1. product complex of the gas-phase ligand exchange Ir(hfac)(CO)2 + Al(CH3)3 → Ir(CH3)(CO)2 + Al(hfac)(CH3)2, singlet; hfac: hexafluoroacetylacetonate: ωB97X-D3(BJ) relative entropy at 298 K and 1 bar (vs. separated reactants) -188.2 J/(mol K), internuclear distance R(Ir–Al) of the additional bond between the two reactant fragments 2.36 Å, order of the additional iridium-aluminum bond between the two reacting species from Mayer analysis 0.86, internuclear distance R(Ir–C) of the additional bond between the two reactant fragments 2.13 Å, order of the additional iridium-carbon bond between the two reacting species from Mayer analysis 0.78, sum of Hirshfeld charges on the atoms of the first reactant -0.02 e
2. reactant complex of the gas-phase protolysis Ir(EtCp)(CO)2 + HCOOH → Ir(HCOO)(CO)2 + EtCpH, singlet; EtCpH: 1-ethylcyclopentadiene: ωB97X-D3(BJ) relative entropy at 298 K and 1 bar (vs. separated reactants) -161.0 J/(mol K), sum of Hirshfeld charges on the atoms of the first reactant 0.08 e
3. intermediate in the homogeneous gas-phase conversion of Ta(NH₂)Br₄ and NH₃ into Ta(NH₂)₂Br₃ and HBr via protolysis, singlet PES, new Ta–N bond alongside the initial H–N bond, without any other reacting bonds: ωB97X-D3(BJ) relative entropy at 298 K and 1 bar (vs. separated reactants) -135.3 J/(mol K), sum of Hirshfeld charges on the atoms of the first reactant -0.20 e
4. complex of Sn(N(CH₃)₂)4 with OH formed ahead of the gas-phase abstraction Sn(N(CH₃)₂)4 + OH → Sn(CH₃NCH₂)(N(CH₃)₂)3 + H₂O, spin-1/2 state: ωB97X-D3(BJ) relative entropy at 298 K and 1 bar (vs. separated reactants) -120.7 J/(mol K), internuclear distance R(Sn–O) of the additional bond between the two reactant fragments 1.98 Å, order of the additional tin-oxygen bond between the two reacting species from Mayer analysis 0.97, sum of Hirshfeld charges on the atoms of the first reactant 0.26 e, total spin population on the atoms of the first reactant 1.00
5. reactant adduct in the vapor-phase protolysis step Nb(NH₂)₃Cl₂ + NH₃ → Nb(NH₂)₄Cl + HCl, total electron spin 0: ωB97X-D3(BJ) relative entropy at 298 K and 1 bar (vs. separated reactants) -154.4 J/(mol K), sum of Hirshfeld charges on the atoms of the first reactant -0.21 e
6. the product complex of the gas-phase protolysis RhClI2 + HI → RhI3 + HCl, singlet: ωB97X-D3(BJ) (remark: a ground state's spin is unsure) relative entropy at 298 K and 1 bar (vs. separated reactants) -137.4 J/(mol K)
7. an intermediate of the gas-phase oxidative addition Rh(Me-amd)(CO) + H2S → RhH(Me-amd)(SH)(CO), singlet, with both the old and the new bonds; Me-amd: N,N'-dimethylacetamidinate: ωB97X-D3(BJ) relative entropy at 298 K and 1 bar (vs. separated reactants) -157.9 J/(mol K), sum of Hirshfeld charges on the atoms of the first reactant 0.00 e
8. product complex of the gas-phase silylation Pt(acac)2 + SiH2Cl2 → Pt(SiHCl2)(acac) + Hacac, singlet; Hacac: acetylacetone (enol), acac: acetylacetonate: ωB97X-D3(BJ) relative entropy at 298 K and 1 bar (vs. separated reactants) -154.9 J/(mol K), internuclear distance R(Pt–H) of the additional bond between the two reactant fragments 2.09 Å, order of the additional platinum-hydrogen bond between the two reacting species from Mayer analysis 0.25, sum of Hirshfeld charges on the atoms of the first reactant 0.12 e
9. TiH₂F₂···AlH₂F product complex formed by gas-phase ligand exchange between TiHF₃ and AlH₃, total electron spin 0: ωB97X-D3(BJ) relative entropy at 298 K and 1 bar (vs. separated reactants) -144.2 J/(mol K), internuclear distance R(F–Al) of the additional bond between the two reactant fragments 1.82 Å, order of the additional fluorine-aluminum bond between the two reacting species from Mayer analysis 0.58, sum of Hirshfeld charges on the atoms of the first reactant -0.07 e
10. gas-phase Sn(CH₃)₂Cl₂···Al(CH₃)₃ adduct formed prior to ligand exchange to Sn(CH₃)₃Cl and Al(CH₃)₂Cl, total electron spin 0: ωB97X-D3(BJ) relative entropy at 298 K and 1 bar (vs. separated reactants) -170.9 J/(mol K), sum of Hirshfeld charges on the atoms of the first reactant 0.23 e
11. SiF₂(CH₂CH₃)₂···Zn(C₂H₅)F product complex formed by gas-phase ligand exchange between SiF₃CH₂CH₃ and Zn(C₂H₅)₂, total electron spin 0: ωB97X-D3(BJ) relative entropy at 298 K and 1 bar (vs. separated reactants) -166.0 J/(mol K), sum of Hirshfeld charges on the atoms of the first reactant -0.29 e
12. reactant complex of the gas-phase ligand exchange Ir(hfac)(CO)2 + BH3 → IrH(CO)2 + BH2OC(CF3)(CHC(CF3)(O)), singlet; hfac: hexafluoroacetylacetonate: ωB97X-D3(BJ) relative entropy at 298 K and 1 bar (vs. separated reactants) -137.9 J/(mol K), internuclear distance R(Ir–B) of the additional bond between the two reactant fragments 2.37 Å, order of the additional iridium-boron bond between the two reacting species from Mayer analysis 0.44, sum of Hirshfeld charges on the atoms of the first reactant 0.32 e